Computed values

rev-vdW-DF2 run on ErPdSb (space group F-43m, No. 216) finished: formation energy = -1.11 eV per atom